crystal & space group & system & method & remark & result \\
\hline
Si–H bond cleavage in Si(SiH3)3-H (Si cluster model) by H2O in aqueous solution & - & 2 further explicit waters, in pure water, direct path with no adduct & LC-ωPBE-D3(BJ)/SMD//B3LYP-D4 & this method missed its lab check & ΔG‡(25 °C, largest rise from reactants or any earlier minimum) 163.0 kJ mol⁻¹; per-bond log10 TST rate (rate in s⁻¹) in water alone at T = 25 °C -15.8 \\
hexagonal ZrB2 (zirconium boride) & P6/mmm, #191 & substitutional silicon impurity at the boron site (Si_B), rich limits set by the pure elements or spontaneous vacancies, ignoring other compounds & optB86b-vdW on r2SCAN geometries & not checked against measurements; may not be converged with the cell's size & solution energy of Si under Zr-rich conditions, relative to bulk Si 0.60 eV; solution energy of Si under B-rich conditions, relative to bulk Si 2.17 eV \\
wurtzite gallium mononitride & - & substitutional molybdenum impurity at the gallium site (Mo_Ga), charge +1, spin 1, about C3v symmetry, nucleus: Mo with 4 N at 1.97 to 2.02 Å, part of the defect and with the most spin & r2SCAN on HSE06 geometries & not checked against measurements & ⁹⁵Mo quadrupolar coupling constant CQ -0.65 MHz \\
the gas-phase oxidative addition MoHCp(CO)2 + HI → MoH2CpI(CO)2 & - & - & ωB97X-D3(BJ) & - & q(Mo) (Hirshfeld, reactant 1) 0.36 e; reacting I-H bond distance in reactant 2 1.61 Å; I-H Mayer BO (reacting bond, reactant 2) 0.99; Hirshfeld charge at the I center of the second reactant -0.06 e \\
α-cristobalite SiO2(101) at a hydroxyl coverage of 4.9 nm⁻² (one OH per silanol Si) & - & reaction O-AlMe(OiPr)* + NH3 → O-AlMe(NH2)* + iPrOH (co-reactant's ligand exchange; following O-H* + AlMe2(OiPr) → O-AlMe(OiPr)* + CH4; the grafted Al is bonded to one O and one OH of the surface), 1.63 nm² cell & transition-state theory on RPBE//r2SCAN+rVV10 & r2SCAN+rVV10 missed its lab check on barriers & log10 of the reaction rate per free site (s⁻¹) from the gas phase at 1 Torr and 100 °C -0.7; log10 of the reaction rate per free site (s⁻¹) from the gas phase at 1 Torr and 200 °C -0.1; log10 of the reaction rate per free site (s⁻¹) from the gas phase at 1 Torr and 300 °C 0.3; log10 of the reaction rate per free site (s⁻¹) from the gas phase at 1 Torr and 400 °C 0.6; decadic logarithm of the unimolecular rate constant (s⁻¹) for reaction of the adsorbed complex at 100 °C 1.9; decadic logarithm of the unimolecular rate constant (s⁻¹) for reaction of the adsorbed complex at 200 °C 4.0 \\
InAl3P4 & P-43m & interstitial Si, an ordered alloy, with the pure elements as reservoirs & HSE06 hybrid DFT & a lower state may be missing; not checked against measurements & defect formation energy E^f for a mid-gap Fermi level 3.83 eV; most stable charge state with the Fermi level at midgap 2 e; ΔEf(q = +2) with the Fermi energy at the VBM 1.43 eV; ΔEf(q = -2) with the Fermi energy at the VBM 8.60 eV \\
attack of the HO2⁻ anion on the Si-N bond of the silicon nitride model cluster SiH(OH)2-NHSiH3 in aqueous solution, cleaving it with the O-O bond of the anion preserved & - & 3 further explicit waters, etchant at 1 mol/L, associative path & PBE0-D3(BJ)/SMD//B3LYP-D4 & this method missed its lab check & ΔGRC relative to isolated reactants (T = 25 °C) -16.6 kJ mol⁻¹; Gibbs free energy of the first transition state (Si-O bond formation) relative to the separated reactants at 25 °C 23.3 kJ mol⁻¹; ΔG of the first intermediate (adduct) vs. separated reactants at 25 °C 11.8 kJ mol⁻¹; free energy of the hydrogen-transfer transition state TS2 with respect to the isolated reactants at 25 °C 18.2 kJ mol⁻¹; relative free energy at 25 °C of the adduct formed as the second intermediate, with the sum of the isolated reactants set to zero 13.2 kJ mol⁻¹; TS3 free energy vs. free reactants (Si-N bond rupture, 25 °C) 14.9 kJ mol⁻¹ \\
a-InGaZnO (In:Ga:Zn = 4:1:1) & - & Zn atom (bonded to 4 O; 3.97 Å from the defect) at interstitial H (charge -1; as H on metal; nearest metals Zn at 1.8 Å, In at 1.8 Å, Zn at 3.2 Å, Ga at 3.4 Å and Ga at 3.7 Å) & LAK on r2SCAN geometries & such values missed their lab check; a learned potential made the glass; usually not the lowest form at this charge; includes a lasting rearrangement of the glass & nuclear quadrupole coupling constant C_Q of ⁶⁷Zn 17.2 MHz \\